Computed values

Calculations on Mo3 Nb1 Ta2 (I4/mmm, tetragonal) (biaxially strained by -2.25% in the (001) plane) with DFT-PBEsol yield a density of states N(E) averaged over approximately EF ± 0.4 eV of 0.668 states/eV per atom, an energy relative to the unstrained structure of 25.05 meV atom⁻¹ and an average in-plane stress (tensile positive) of -10.91 GPa.